crystal; symmetry; functional; B_0 [GPa]
Ni6Pd5Ge6; I4/mmm; r²SCAN; 159
ErY2CuO6; C2/m; r²SCAN; 154
TiVO4; Cmmm; r²SCAN; 251
monoclinic Sr2Si5N8; Cc, #9; r2SCAN+rVV10; 176